clean (0001) surface of ruthenium in comparison with amorphous HfO$_{2}$ bearing 6.7 OH per square nanometer, initial uptake of tetrakis(dimethylamido)hafnium after the inhibitor 3-hexyne (100 Pa; a full layer wherever it stays), precursor supplied at 10 Pa by transition-state theory on rev-vdW-DF2//r²SCAN+rVV10 (no better than guessing on published processes) (remark: this method missed its lab check on sticking probabilities; first steps on ideal surfaces, not a film's selectivity; one patch of a glass that a learned potential made; this approach missed its lab check on selectivity; uptake on Ru(0001) is rough) => log10 of the uptake rate on Ru(0001) over that on HfO2 (150 °C) -24.3, log10 of the uptake rate on Ru(0001) over that on HfO2 (250 °C) -21.7, log10 of the uptake rate on Ru(0001) over that on HfO2 (350 °C) -19.7